Computed values

Q: What does a calculation of effective masses (r2SCAN on HSE06's structure, without spin-orbit coupling) give for Zn<sub>3</sub>SiO<sub>5</sub> in R3m, #160?
A: The average effective mass of holes is 12.37 m_0, the conduction-band density of states effective mass is 0.42 m_0, the m*<sub>e</sub> along the lightest axis is 0.41 m_0, the electron effective mass in the heaviest direction is 0.47 m_0, the energy of the next band above the CBM at the same k-point, relative to the CBM is 4.83 eV and the hole density-of-states effective mass is 27.02 m_0.

Q: What does a calculation of effective masses (r2SCAN on HSE06+D3's structure, without spin-orbit coupling) give for 12R-lead iodide in R-3m, #166?
A: The average effective mass of holes is 0.74 m_0, the conduction-band density of states effective mass is 0.49 m_0, the m*<sub>e</sub> along the lightest axis is 0.27 m_0, the electron effective mass in the heaviest direction is 2.16 m_0, the energy of the next band above the CBM at the same k-point, relative to the CBM is 0.21 eV and the hole density-of-states effective mass is 0.69 m_0.

Q: What does r2SCAN+rVV10, averaged at 300 K give for Sc<sub>2</sub>CI<sub>2</sub> in R-3m, #166?
A: The average effective mass of holes is 0.65 m_0.

Task: estimate the a calculation of effective masses (r2SCAN on HSE06's structure, without spin-orbit coupling) result for Be<sub>4</sub>TeO<sub>7</sub> in F-43m, #216.
Answer: average effective mass of holes 2.57 m_0, conduction-band density of states effective mass 0.35 m_0, m*<sub>e</sub> along the lightest axis 0.35 m_0, electron effective mass in the heaviest direction 0.35 m_0, energy of the next band above the CBM at the same k-point, relative to the CBM 5.00 eV and hole density-of-states effective mass 6.16 m_0

Q: What does r2SCAN, averaged at 300 K give for Na2Ge(BO3)2 in R-3m?
A: The average effective mass of holes is 1.50 m_0.

Q: What does a calculation of effective masses (r2SCAN on HSE06's structure, without spin-orbit coupling) give for Pb2MgWO6 in Fm-3m?
A: The average effective mass of holes is 0.53 m_0, the conduction-band density of states effective mass is 2.64 m_0, the m*<sub>e</sub> along the lightest axis is 1.23 m_0, the electron effective mass in the heaviest direction is 1.23 m_0, the energy of the next band above the CBM at the same k-point, relative to the CBM is 0.00 eV and the hole density-of-states effective mass is 1.21 m_0.

Task: estimate the r2SCAN, averaged at 300 K result for ordered MoTe<sub>0.5</sub>Se<sub>1.5</sub> in P3m1, #156.
Answer: average effective mass of holes 1.39 m_0

Q: What does r2SCAN, averaged at 300 K give for NaSrP (sodium strontium phosphide) in P-62m, #189?
A: The average effective mass of holes is 0.536 m_0.